TiN/o-Hf0.5Zr0.5O2/TiN stack in short circuit ((001)-oriented Pca2_1 film, N-terminated (111) electrodes), 8 cation planes thick, ordered alloy, rock-salt TiN strained to fit the film, abrupt single-domain model, polarization counted from cubic fluorite, with 1/2 O removed for each outermost cation at its top interface, polarized toward the top interface by TASK on r2SCAN+rVV10 geometries (remark: not checked against measurements; an electrode reconstructed; an electrode reconstructed in the reference capacitor) → shift of the top interface's electron barrier from the stoichiometric interface's -1.69 eV